LiPt4Te4 (space group #166), spin-orbit: if heavy | the Boltzmann equation for a metal (r²SCAN, scaled by Ziman's formula, with PBEsol's spin-orbit correction) | ρph(77 K) from Ziman's formula (r2SCAN, with any SOC correction) 3.95 μΩ cm
La3Sb2Te (space group #71), spin-orbit: if heavy | the Boltzmann equation for a metal (r²SCAN, scaled by Ziman's formula, with PBEsol's spin-orbit correction) | ρph(77 K) from Ziman's formula (r2SCAN, with any SOC correction) 4.50 μΩ cm
Mo2Ta (space group #164), spin-orbit: if heavy | the Boltzmann equation for a metal (r²SCAN, scaled by Ziman's formula, with PBEsol's spin-orbit correction) | ρph(77 K) from Ziman's formula (r2SCAN, with any SOC correction) 0.60 μΩ cm
Pt2Se3 (space group #166) | the Boltzmann equation for a metal (r²SCAN, scaled by Ziman's formula, with PBEsol's spin-orbit correction) | ρph(77 K) from Ziman's formula (r2SCAN, with any SOC correction) 11.14 μΩ cm
As3Sc5Te2 (space group #166), spin-orbit: if heavy | the Boltzmann equation for a metal (r²SCAN, scaled by Ziman's formula, with PBEsol's spin-orbit correction) | ρph(77 K) from Ziman's formula (r2SCAN, with any SOC correction) 2.77 μΩ cm
C3Hf4 (space group #12), spin-orbit: if heavy | the Boltzmann equation for a metal (r²SCAN, scaled by Ziman's formula, with PBEsol's spin-orbit correction) | ρph(77 K) from Ziman's formula (r2SCAN, with any SOC correction) 2.25 μΩ cm
B4TaY (space group #191), spin-orbit: if heavy | the Boltzmann equation for a metal (r²SCAN, scaled by Ziman's formula, with PBEsol's spin-orbit correction) | ρph(77 K) from Ziman's formula (r2SCAN, with any SOC correction) 0.69 μΩ cm
Bi4CsHf3Sn (space group #191), spin-orbit: if heavy | the Boltzmann equation for a metal (r²SCAN, scaled by Ziman's formula, with PBEsol's spin-orbit correction) | ρph(77 K) from Ziman's formula (r2SCAN, with any SOC correction) 15.13 μΩ cm
Te4Y3 (space group #221), spin-orbit: if heavy | the Boltzmann equation for a metal (r²SCAN, scaled by Ziman's formula, with PBEsol's spin-orbit correction) | ρph(77 K) from Ziman's formula (r2SCAN, with any SOC correction) 6.00 μΩ cm
HfAl3 (space group I4/mmm), spin-orbit: if heavy | the Boltzmann equation for a metal (r²SCAN, scaled by Ziman's formula, with PBEsol's spin-orbit correction) | ρph(77 K) from Ziman's formula (r2SCAN, with any SOC correction) 1.55 μΩ cm
Ge4HfTi (space group #22), spin-orbit: if heavy | the Boltzmann equation for a metal (r²SCAN, scaled by Ziman's formula, with PBEsol's spin-orbit correction) | ρph(77 K) from Ziman's formula (r2SCAN, with any SOC correction) 2.39 μΩ cm
Mo2TaW (space group #225), spin-orbit: if heavy | the Boltzmann equation for a metal (r²SCAN, scaled by Ziman's formula, with PBEsol's spin-orbit correction) | ρph(77 K) from Ziman's formula (r2SCAN, with any SOC correction) 0.64 μΩ cm
LuTe3 (space group #63), spin-orbit: if heavy | the Boltzmann equation for a metal (r²SCAN, scaled by Ziman's formula, with PBEsol's spin-orbit correction) | ρph(77 K) from Ziman's formula (r2SCAN, with any SOC correction) 5.91 μΩ cm
rocksalt HfN (space group #225) | the Boltzmann equation for a metal (r²SCAN, scaled by Ziman's formula, with PBEsol's spin-orbit correction) | ρph(77 K) from Ziman's formula (r2SCAN, with any SOC correction) 2.36 μΩ cm
Ta2CN (space group P63/mmc), spin-orbit: if heavy | the Boltzmann equation for a metal (r²SCAN, scaled by Ziman's formula, with PBEsol's spin-orbit correction) | ρph(77 K) from Ziman's formula (r2SCAN, with any SOC correction) 3.67 μΩ cm
AuLa5Te4 (space group #139), spin-orbit: if heavy | the Boltzmann equation for a metal (r²SCAN, scaled by Ziman's formula, with PBEsol's spin-orbit correction) | ρph(77 K) from Ziman's formula (r2SCAN, with any SOC correction) 23.43 μΩ cm
Ni3PtZn4 (space group #123), spin-orbit: if heavy | the Boltzmann equation for a metal (r²SCAN, scaled by Ziman's formula, with PBEsol's spin-orbit correction) | ρph(77 K) from Ziman's formula (r2SCAN, with any SOC correction) 0.78 μΩ cm
Ca2Hf2N3 (space group #166), spin-orbit: if heavy | the Boltzmann equation for a metal (r²SCAN, scaled by Ziman's formula, with PBEsol's spin-orbit correction) | ρph(77 K) from Ziman's formula (r2SCAN, with any SOC correction) 2.15 μΩ cm
rutile-type IrO2 | the Boltzmann equation for a metal (r²SCAN, scaled by Ziman's formula, with PBEsol's spin-orbit correction) | ρph(77 K) from Ziman's formula (r2SCAN, with any SOC correction) 0.74 μΩ cm
BiLa2Te (space group #166), spin-orbit: if heavy | the Boltzmann equation for a metal (r²SCAN, scaled by Ziman's formula, with PBEsol's spin-orbit correction) | ρph(77 K) from Ziman's formula (r2SCAN, with any SOC correction) 5.71 μΩ cm
SbSc2Te (space group #166), spin-orbit: if heavy | the Boltzmann equation for a metal (r²SCAN, scaled by Ziman's formula, with PBEsol's spin-orbit correction) | ρph(77 K) from Ziman's formula (r2SCAN, with any SOC correction) 3.74 μΩ cm
Re4Ta5Ti (space group #123), spin-orbit: if heavy | the Boltzmann equation for a metal (r²SCAN, scaled by Ziman's formula, with PBEsol's spin-orbit correction) | ρph(77 K) from Ziman's formula (r2SCAN, with any SOC correction) 1.09 μΩ cm
IrNiY2 (space group #225), spin-orbit: if heavy | the Boltzmann equation for a metal (r²SCAN, scaled by Ziman's formula, with PBEsol's spin-orbit correction) | ρph(77 K) from Ziman's formula (r2SCAN, with any SOC correction) 1.80 μΩ cm
NTaV (space group #129), spin-orbit: if heavy | the Boltzmann equation for a metal (r²SCAN, scaled by Ziman's formula, with PBEsol's spin-orbit correction) | ρph(77 K) from Ziman's formula (r2SCAN, with any SOC correction) 1.43 μΩ cm